Crystal & Symmetry & Case & Functional & Result & measured \\
\hline
LiSbSr & Pnma & - & r²SCAN+rVV10 & shear modulus 29 GPa; Young's modulus 70 GPa & - \\
Na$_{2}$O$_{4}$SiZn & Pc & temperature: 300, mass of: Na, mass: 107.9 & Boltzmann equation in PET-MAD, on a structure that the potential relaxed and DFT didn't, with Na's mass set to 107.9 & mean lattice thermal conductivity at 300 K by the Boltzmann equation in a learned potential, with one element's mass changed 3.11 W/(m K); lattice thermal conductivity in its best direction at 300 K by the Boltzmann equation in a learned potential, with one element's mass changed 4.15 W/(m K); lattice thermal conductivity in its worst direction at 300 K by the Boltzmann equation in a learned potential, with one element's mass changed 2.53 W/(m K); ratio of the best direction's lattice thermal conductivity to the worst's at 300 K by the Boltzmann equation in a learned potential, with one element's mass changed 1.64; mean lattice thermal conductivity with one isotope of each element at 300 K by the Boltzmann equation in a learned potential, with one element's mass changed 3.12 W/(m K); mean width of the phonons, as a share of their frequency, at 300 K by the Boltzmann equation in a learned potential, with one element's mass changed 3.22 % & - \\
alpha-MnMoO$_{4}$ & C2/m & - & r²SCAN+U & lowest optical vibration at Γ 20 cm⁻¹ & - \\
TaTe$_{2}$ & P6$_{3}$mc & - & r²SCAN, with independent particles & film's extinction coefficient k at 365 nm 1.40; film's refractive index n at 365 nm 3.98 & - \\
Ca3Cu6Ga5 & Immm & - & r2SCAN & shear modulus 34 GPa; Young's modulus 88 GPa & - \\
As$_{2}$Hf & Pnma & - & isotropic Eliashberg theory in r²SCAN & superconducting temperature by isotropic Eliashberg theory in r2SCAN 0.0 K & - \\
FeSi-type RuSi & P213 & - & r2SCAN & formation energy -0.65 eV per atom & RuSi (phase not stated): formation enthalpy -84.098 kJ/mol, or -0.43581 eV/atom \\
Ba$_{2}$O$_{4}$V & P2$_{1}$/c & - & r2SCAN & formation energy -2.99 eV per atom & - \\
Pr2Pt2In & P4/mbm & - & r²SCAN, with independent particles & film's extinction coefficient k at 193 nm 2.01; film's refractive index n at 193 nm 1.37; thickness for an optical density of 3 at 193 nm 55 nm & - \\
Ga$_{2}$Se$_{2}$Te & I4$_{1}$md & - & r²SCAN+rVV10, harmonic & lowest phonon among the waves that double the cell (negative if imaginary) by r2SCAN 29 cm⁻¹; highest phonon at Γ without the LO shift by r2SCAN 288 cm⁻¹; lowest optical phonon at Γ (negative if imaginary) by r2SCAN 47 cm⁻¹; mean phonon frequency by r2SCAN 151 cm⁻¹; zero-point energy by r2SCAN 28.0 meV per atom; ratio of the lowest phonon gap's upper edge to its lower (1 if there is no gap) by r2SCAN 1.05 & - \\
Mo$_{3}$NPt$_{2}$ & P4$_{1}$32 & - & r2SCAN & density 14.29 g/cm³; energy above competing phases 3 meV/atom; cohesive energy 5.92 eV/atom; states at Fermi level 0.22 per eV per atom & - \\
Mg2CdZn2Te5 & C2 & - & r²SCAN+rVV10 & lowest optical vibration at Γ 49 cm⁻¹; highest vibration at Γ, with the longitudinal shift 274 cm⁻¹; polar coupling factor 1/ε∞ − 1/ε0 0.0443 & - \\